Simulation summary

crystal & space group & case & functional & remark & result \\
\hline
Si(100)-(2×1) with H-Si-Si-H surface dimers (one H per dimer atom) & - & reaction SiH3Me → SiH2Me* + H* (opening one of the surface's Si-Si bonds; SiH3Me = methylsilane), 1.18 nm² supercell, gas pressure 10 Pa & transition-state theory on HSE06-D3(BJ)//r2SCAN+rVV10 & r2SCAN+rVV10 missed its lab check on sticking probabilities & log10 of the net rate per site in s⁻¹, ignoring competing reactions (150 °C) -20.6; log10 of the net rate per site in s⁻¹, ignoring competing reactions (250 °C) -16.3; log10 of the net rate per site in s⁻¹, ignoring competing reactions (350 °C) -13.3; log10 of the net rate per site in s⁻¹, ignoring competing reactions (450 °C) -11.1 \\
SiO2 (amorphous, OH-terminated, rearranged) with F substituted for OH at an areal density of 1.4 nm⁻² & - & periodic surface cell, 1.45 nm² in area & r2SCAN+rVV10 & from a provisional projection; one patch of a glass that a learned potential made & mean F-Si ICOHP (added F bonded to 1 Si) -9.19 eV; mean F-Si bond order ICOBI (added F bonded to 1 Si) 0.69 \\
hexagonal gallium nitride & - & oxygen–fluorine defect pair (O_N–F_i), q = 0 & r²SCAN & - & Bader charge of Ga (one atom 3.2 Å from the defect's centre) 1.61 e; Bader charge of N (one atom 3.4 Å from the defect's centre) -1.60 e; Bader charge of Ga (one atom 3.6 Å from the defect's centre) 1.63 e; Bader charge of N (one atom 3.8 Å from the defect's centre) -1.61 e; Bader charge of N (one atom 3.9 Å from the defect's centre) -1.62 e \\
amorphous In-Ga-Zn oxide (In:Ga:Zn = 10:1:1) & - & O atom (bonded to 4 In; 2.76 Å from the defect) at an O vacancy holding two H (charge +2; as one H on metal and a hydroxyl; the missing O was bonded to 4 In; nearest metals In at 2.1 Å, In at 2.2 Å, In at 2.3 Å, In at 2.3 Å and In at 3.4 Å) & LAK on r2SCAN geometries & such values missed their lab check; a learned potential made the glass & quadrupole coupling C_Q of ¹⁷O -2.66 MHz \\
amorphous InGaZnO4 of low density (5.24 g/cm³) & - & Zn atom (bonded to 4 O; 3.38 Å from the defect) at interstitial H (charge -1; as a hydroxyl; nearest metals In at 2.4 Å, In at 2.5 Å, Zn at 2.6 Å, Zn at 2.8 Å and Ga at 3.1 Å) & r²SCAN & not checked against measurements; a learned potential made the glass; metals trap two of the electrons, and in HSE06 such forms are almost never as stable as charge +1; includes a lasting rearrangement of the glass; without the cell's charged background, about 0.2 eV higher per unit of positive charge; with the core hole its sign may differ & initial-state Zn 1s binding-energy shift (relative to its element's mean in the defect-free film) -0.06 eV; initial-state Zn 1s binding-energy shift (relative to the same atom without the defect) -0.06 eV \\
CHC(CF3)O* on Rh(111) & - & - & rev-vdW-DF2 & this method missed its lab check & formation energy (against CH4(g), H2O(g), HF(g) and H2(g)) 4.65 eV \\
hydroxylated monoclinic ZrO2(-111) with 4.5 bridging OH nm⁻² & - & reaction O-H* + Ru(tmm)(CO)3 → O-Ru(CO)3(tmm·H)* (Ru(tmm)(CO)3 = tricarbonyl(trimethylenemethane)ruthenium) at a full inhibitor layer of 3-hexyne (bound by hexyne + H* → C6H11*; 3.0 per nm²), less one molecule per cell,, 1.33 nm² of surface per supercell & rev-vdW-DF2//r2SCAN+rVV10 & not checked against measurements; the reference layer relaxed to a lower form & transition-state energy (relative to the separated reactants) 1.00 eV; activation barrier (from the adsorbed state) 1.38 eV; shift of the transition-state energy by the inhibitor (inhibited less uninhibited surface, each at its best site) 0.61 eV; reaction energy (from the separated reactants to the adsorbed products) 0.00 eV \\
amorphous Ta2O5 with a surface OH concentration of 4.7 per nm² & - & reaction O-H* + Zr(NMe2)4 → O-Zr(NMe2)3* + HNMe2 (first ligand exchange), slab model with a 1.27 nm² lateral cell & rev-vdW-DF2//r2SCAN+rVV10 & r2SCAN+rVV10 missed its lab check on barriers; a barrierless path may exist; a lower path may exist; one patch of a glass that a learned potential made & activation barrier (from the adsorbed state) 0.05 eV; transition-state energy (relative to the separated reactants) -1.37 eV; reverse barrier (from the adsorbed products) 0.54 eV \\
Ru2Si in the amorphous state & - & melt-quench model & PBEsol & a learned potential made the glass & density 9.57 g/cm³; volume change from the Pnma crystal with as many atoms (uncertain by 0.5 points or more) 3.6 % \\
clean Mo(110) & - & reaction Et* + H* → C2H6 (ligand's removal by adsorbed hydrogen; following C2H6 → Et* + H*), slab model with a 1.12 nm² lateral cell & transition-state theory on r2SCAN+rVV10 & not checked against measurements & log10 of the rate constant of crossing the barrier in s⁻¹ (100 °C) -7.1; log10 of the rate constant of crossing the barrier in s⁻¹ (200 °C) -2.5; log10 of the rate constant of crossing the barrier in s⁻¹ (300 °C) 0.4; log10 of the rate constant of crossing the barrier in s⁻¹ (400 °C) 2.5 \\
gas-phase reaction Ir(CH2CHCH2)(CO)3 → Ir(CH2CHCH2)(CO)2 + CO & - & - & RPBE//PBE0-D3(BJ) & not checked against measurements & reaction enthalpy at 298 K 56.2 kJ/mol \\
SiC & F-43m & perfect screw dislocation, Burgers vector 1/2⟨110⟩, line along ⟨110⟩, lowest core structure found, dipole array with cores 15 Å apart & r²SCAN & not checked against measurements; a split core, whose energy depends on the cell; the lowest core is split in two, so its energy depends on the cell & core energy (core radius b) 0.965 eV/Å; line energy (core and elastic parts) 1.943 eV/Å \\